[r2SCAN] PbZn2AuBa [I4mm, #107]: stiffness matrix element C33 = 75.19 GPa, stiffness matrix element C44 = 22.56 GPa, Poisson's ratio (Hill) = 0.320, isotropic aggregate V_P = 3.054 km/s, transverse acoustic velocity v_T in polycrystalline form = 1.572 km/s, Debye temperature derived from elastic moduli = 179.2 K
[HSEsol] Rb2SrSn2S4 [C2/m], +2% biaxial strain in the (001) plane: computed bandgap energy = 1.32 eV
[PBEsol] Cd4HgS3Se2 [Imm2, #44]: electron effective mass m* = 0.05 m0
[HSE06] Lu2C2N4O [C2/c, #15]: average volume per atom = 11.4 Å3/atom
[PBEsol] Ru2PuSi2 [Fmmm, #69], +1.2% biaxial strain in the (001) plane (remark: not the ground state): electronic density of states near the Fermi level (within about 0.4 eV) = 1.752 states/eV per atom, maximum local spin moment = 4.883 μ_B, energy difference ΔE with respect to the unstrained lattice = 3.883 meV/atom, mean biaxial stress (tension positive) = 3.256 GPa
[HSE06+D3] C18H16N2O4 [P-1, #2], -3% biaxial strain in the (100) plane, other dimensions held (remark: doubtful): electron effective mass m* = 3.05 m0
[G0W0+BSE] MgAgPS2O2 [C2, #5]: electron–hole binding energy of the lowest direct excitonic state = 0.683 eV, excitation energy of the lowest-lying bright excitonic state = 4.209 eV, index of refraction at 589 nm (excitons included) = 2.000
[r2SCAN] AuNiO2 [C2/c]: density = 10.30 g/cm^3, mean NN distance = 1.944 angstrom, lattice constant a = 12.35 angstrom, b-axis lattice constant = 3.007 angstrom, c-axis length = 5.273 angstrom, conventional-cell β = 108.7 degrees
[GLLB-SC] 2H-GeC, -1.5% biaxial strain in the (0001) plane: computed minimum vertical band gap = 4.486 eV
[PET-OMAD-S (machine-learned potential)] NbPd2Al [P63/mmc]: heat of formation = -0.51 eV/atom
[MACE-MPA-0 (machine-learned potential)] Ni2MgB2 [I4/mmm, #139]: stiffness matrix element C44 = 87.98 GPa, Poisson's ratio (Hill) = 0.280, isotropic aggregate V_P = 7.224 km/s, transverse acoustic velocity v_T in polycrystalline form = 3.992 km/s, Debye temperature derived from elastic moduli = 617.8 K
[r2SCAN] AlCuAgPt [Pmmm, #47], -1.6% biaxial strain in the (001) plane: electronic density of states near the Fermi level (within about 0.2 eV) = 0.332 states/eV per atom, average Fermi velocity = 7.960 10⁵ m/s, energy difference ΔE with respect to the unstrained lattice = 6.500 meV/atom, mean biaxial stress (tension positive) = -4.609 GPa
[LDA] GeCl2Br2 [C2/c], at 4.5 GPa: computed bandgap energy = 2.87 eV
[HSE06] Cu3RhSc4 [P4/mmm, #123]: computed bandgap energy = 0.00 eV
[r2SCAN] In5Au3Ag3Cu [P3m1, #156] (remark: doubtful: the k-mesh, or the interpolation on it, may be too coarse): lattice constant a = 5.709 angstrom, c-axis length = 9.215 angstrom
[LDA] KSbF6 [Fm-3m, #225], +0.5% uniaxial strain along [001] (remark: doubtful): direction-averaged hole mass m_h (harmonic mean) = 8.943 m0
[PBEsol] V3AlC2N2 [P-6m2, #187]: magnetization M = 0.06 μ_B/atom
[optB88-vdW] Sc6GeTe4S [C2/m, #12]: electronic density of states near the Fermi level (within about 0.4 eV) = 0.599 states/eV per atom
[WC] AuZnBa6 [I4/mmm, #139]: electronic density of states near the Fermi level (within about 0.2 eV) = 1.036 states/eV per atom
[PBEsol] MnCaTeSO8 [P3m1, #156]: average volume per atom = 14.3 Å3/atom
[PBEsol] GaZnHf4N2 [P-6m2, #187], +2% uniaxial strain along [11-20]: electronic density of states near the Fermi level (within about 0.2 eV) = 0.305 states/eV per atom, energy difference ΔE with respect to the unstrained lattice = 4.169 meV/atom, uniaxial stress (+ tensile, − compressive) = 4.590 GPa
[r2SCAN] Ru9Hf2Sc [R-3m, #166]: average volume per atom = 16.1 Å3/atom
[PBEsol] SrPb2Te3 [Immm], on the lattice of SrSn2Te3: G_VRH = 24.23 GPa, polycrystalline Young's modulus (Hill) = 62.54 GPa, Poisson's ratio (Hill) = 0.290, isotropic aggregate V_P = 3.330 km/s, transverse acoustic velocity v_T in polycrystalline form = 1.810 km/s
[PET-OMAD-S (machine-learned potential)] ZrPt2In [P42/mmc]: transverse acoustic velocity v_T in polycrystalline form = 1.486 km/s, Debye temperature derived from elastic moduli = 191.1 K